DFT results

Calculations on IrSbTe (P2_13) with r²SCAN yield a lowest antisite pair formation energy of 0.15 eV.
With r²SCAN, we obtain for Ca3Pd4Ge4 (Immm) a formation enthalpy of -0.74 eV atom⁻¹.
With r²SCANh, we obtain for luzonite-type In0.75Ga0.25As (P-43m) a magnetic moment of 0.00 Bohr magnetons per atom.
With HSE06, we obtain for KZrS2F (P21/m) a theoretical lowest direct bandgap of 2.59 eV and a theoretical band gap with SOC of 2.57 eV.
With HSE06, we obtain for Na15CuPt8H16F64 (C2) a theoretical band gap of 1.86 eV.
Calculations on Zr3N (R-3c) with r²SCAN yield an elongation of the Wulff shape of 1.1, a flatness of the equilibrium crystal shape of 1, a Wulff-shape surface energy Σγ_hkl A_hkl/ΣA_hkl of 1.92 J/m^2, a formation energy ΔEf for a 5 nm crystallite of -0.750 eV atom⁻¹ and a particle sphericity from the Wulff construction of 0.96.
With r²SCANh, we obtain for LaIrO4 (P21/c) a maximum magnetic moment on an individual atom of 0.81 Bohr magnetons, a saturation magnetisation μ_0M_s of 0.00 T and a ferromagnetic stabilization energy relative to the lowest competing magnetic order of -17 meV per magnetic atom.
Calculations on rhombohedral perovskite barium cerate with r²SCAN yield a calculated density of 6.30 g/cm3, a decomposition energy ΔEd (compound minus competing phases) of -36 meV/atom and an E_coh per atom of 6.33 eV atom⁻¹. Experimentally, BaCeO3 (perovskite type, Pnma) has a density of 6.355 g/cm³ (X-ray cell volume).